Computed values

Within r2SCAN shifted to the HSE06 gap, Cu$_2$ZnSiSe$_3$S [Cm] is found to have a calculated onset above band gap of 0.07 eV, an onset of direct absorption at 10 per μm of 2.84 eV, a direct absorption at 589 nm of 2.0 per μm and an efficiency of an ideal solar cell 0.5 μm thick by direct absorption of 23.8 %.
Within r2SCAN+rVV10 shifted to the HSE06 gap, LiInPu$_2$Cl$_8$ [P2/m] is found to have a calculated onset above band gap of 0.05 eV, an onset of direct absorption at 10 per μm of 4.97 eV, a direct absorption at 589 nm of 0.00 per μm and an efficiency of an ideal solar cell 0.5 μm thick by direct absorption of 7.9 %.
Within r2SCAN shifted to the HSE06 gap, Zn4MnOS4 [Cm] is found to have a calculated onset above band gap of 0.06 eV, an onset of direct absorption at 10 per μm of 3.86 eV, a direct absorption at 589 nm of 0.00 per μm and an efficiency of an ideal solar cell 0.5 μm thick by direct absorption of 9.0 %.
K₄ZnU₃N₈ [R3̄m, #166] was studied in r2SCAN shifted to the HSE06 gap, where its calculated onset above band gap equals 0.28 eV, its onset of direct absorption at 10 per μm equals 3.29 eV, its direct absorption at 589 nm equals 0.00 per μm and its efficiency of an ideal solar cell 0.5 μm thick by direct absorption equals 8.4 %.
Within r2SCAN+rVV10 shifted to the HSE06 gap, Ag$_2$GeTe$_2$S [Cmc2$_1$] is found to have a calculated onset above band gap of 0.33 eV, an onset of direct absorption at 10 per μm of 1.38 eV, a direct absorption at 589 nm of 20 per μm and an efficiency of an ideal solar cell 0.5 μm thick by direct absorption of 18.1 %.
Within r2SCAN shifted to the HSE06 gap, FrRu(SO₄)₂ [C2/m, #12] is found to have a calculated onset above band gap of 0.41 eV, an onset of direct absorption at 10 per μm of 3.48 eV, a direct absorption at 589 nm of 0.00 per μm and an efficiency of an ideal solar cell 0.5 μm thick by direct absorption of 3.1 %.
Within r2SCAN shifted to the HSE06 gap + spin-orbit coupling, Rb$_3$Sr$_2$PaTe$_6$ [C2/m] is found to have a calculated onset above band gap of 0.02 eV, an onset of direct absorption at 10 per μm of 2.50 eV, a direct absorption at 589 nm of 0.00 per μm and an efficiency of an ideal solar cell 0.5 μm thick by direct absorption of 18.5 %.
Li$_3$Fe$_3$CrO$_8$ [C2/m] was studied in r2SCAN+U shifted to the HSE06 gap, where its calculated onset above band gap equals 0.22 eV, its onset of direct absorption at 10 per μm equals 2.33 eV, its direct absorption at 589 nm equals 0.00 per μm and its efficiency of an ideal solar cell 0.5 μm thick by direct absorption equals 15.7 %.
KTl₂UCl₆ [C2/m, #12] was studied in r2SCAN+U shifted to the HSE06 gap, where its calculated onset above band gap equals 0.82 eV, its onset of direct absorption at 10 per μm equals 5.74 eV, its direct absorption at 589 nm equals 0.030 per μm and its efficiency of an ideal solar cell 0.5 μm thick by direct absorption equals 7.0 %.
Within r2SCAN+rVV10 shifted to the HSE06 gap, Sr$_2$BiF [Cmce] is found to have a calculated onset above band gap of 0.55 eV, an onset of direct absorption at 10 per μm of 1.88 eV, a direct absorption at 589 nm of 16 per μm and an efficiency of an ideal solar cell 0.5 μm thick by direct absorption of 16.2 %.
Cs₂CeSe₂Cl₂ [I4/mmm, #139] was studied in r2SCAN+rVV10 shifted to the HSE06 gap, where its calculated onset above band gap equals 0.13 eV, its onset of direct absorption at 10 per μm equals 2.35 eV, its direct absorption at 589 nm equals 3.9 per μm and its efficiency of an ideal solar cell 0.5 μm thick by direct absorption equals 28.6 %.
Within r2SCAN shifted to the HSE06 gap, CuAuGa$_2$Se$_4$ [I$\bar{4}$] is found to have a calculated onset above band gap of 0.06 eV, an onset of direct absorption at 10 per μm of 2.20 eV, a direct absorption at 589 nm of 8.9 per μm and an efficiency of an ideal solar cell 0.5 μm thick by direct absorption of 26.7 %.
Within r2SCAN+U shifted to the HSE06 gap, V$_4$O$_5$F$_7$ [P1] is found to have a calculated onset above band gap of 0.18 eV, an onset of direct absorption at 10 per μm of 3.34 eV, a direct absorption at 589 nm of 0.00 per μm and an efficiency of an ideal solar cell 0.5 μm thick by direct absorption of 6.8 %.
C$_{10}$H$_{18}$MnN$_4$O$_{10}$ [C2/m] was studied in r2SCAN+U+rVV10 shifted to the HSE06 gap, where its calculated onset above band gap equals 2.20 eV, its onset of direct absorption at 10 per μm equals 5.21 eV, its direct absorption at 589 nm equals 0.00 per μm and its efficiency of an ideal solar cell 0.5 μm thick by direct absorption equals 1.6 %.
Within r2SCAN+rVV10 shifted to the HSE06 gap, Ba$_2$ZnBiAs [P2$_1$/m] is found to have a calculated onset above band gap of 0.29 eV, an onset of direct absorption at 10 per μm of 1.61 eV, a direct absorption at 589 nm of 32 per μm and an efficiency of an ideal solar cell 0.5 μm thick by direct absorption of 19.3 %.
Within r2SCAN+rVV10 shifted to the HSE06 gap, Rb$_2$NdYSe$_4$ [P2/m] (remark: 4f levels left out) is found to have a calculated onset above band gap of 0.57 eV, an onset of direct absorption at 10 per μm of 3.42 eV, a direct absorption at 589 nm of 0.00 per μm and an efficiency of an ideal solar cell 0.5 μm thick by direct absorption of 2.8 %.